Calculated properties

We ran r2SCAN+rVV10 on L12 Rh3V (remark: doubtful: it includes the strain energy of another functional's geometry) and found that its ΔE_f is -0.41 eV atom⁻¹.
We ran DFT-PBEsol on monoclinic CuLaCaSe3 in P21/m, #11 and found that its electron band mass is 0.56 m_0.